| formula | theory | r2SCAN anisotropy ratio (max/min) of the lattice thermal conductivity κL at room temperature | lattice thermal conductivity along the least conductive direction at room temperature (r2SCAN) [W m⁻¹ K⁻¹] | mean relative spectral width of the phonon modes at room temperature from Boltzmann transport theory at the r²SCAN level [%] | r2SCAN-BTE phonon thermal conductivity at room temperature, maximised over all directions [W m⁻¹ K⁻¹] | cutoff MFP giving half of the total lattice thermal conductivity at room temperature by the BTE with the r2SCAN meta-GGA [nm] | lattice contribution to the thermal conductivity at room temperature (directional average, single isotope per element, r2SCAN + BTE) [W m⁻¹ K⁻¹] |
|---|---|---|---|---|---|---|---|
| scheelite LiYF4 | r²SCAN | 1.3 | 5.19 | 2.1 | 6.79 | 30.0 | 5.74 |